Calculations on a Cl atom (bonded to Hf; one of 3 alike) of intact adsorbed HfCl4 on F/a-HfO2 at 6.7 F atoms nm⁻² (surface coverage 0.84 nm⁻²) with HSE06 ΔSCF on r2SCAN+rVV10 geometries (remark: not checked against measurements; one small patch, and a learned potential made the glass; the surface is metastable, as it has a lower form; a bond of the surface opens) yield a chemical shift ΔEb of the chlorine 2p3/2 binding energy relative to chlorine bonded to hafnium in HfCl4 vapour of -2.04 eV.
Calculations on a Cl atom (bonded to 3 Ir of the surface) of the adsorbed product of the step TiCl4 → TiCl3* + Cl* on adsorbate-free Ir (111) facet (surface coverage 0.98 nm⁻²) with PBEsol ΔSCF on r2SCAN+rVV10 geometries (remark: not checked against measurements; the product may have lower forms) yield a ΔBE(Cl 2p3/2) vs. Cl bonded to Ti in TiCl4(g) (adsorbate-free surface work function Φ added) of -1.51 eV.
With HSE06 ΔSCF on r2SCAN+rVV10 geometries, we obtain for a Cl atom (bonded to Hf; accepting an H bond from O) of intact adsorbed HfCl4 on hydroxyl-terminated hexagonal La2O3(0001) with a surface OH density of 10.0 nm⁻² (surface coverage 0.83 nm⁻²) (remark: not checked against measurements; one of several forms of this termination; the surface is metastable, as it has a lower form; a bond of the surface opens; a little less sure, as it converged slowly) a chemical shift ΔEb of the chlorine 2p3/2 binding energy relative to chlorine bonded to hafnium in HfCl4 vapour of -3.82 eV.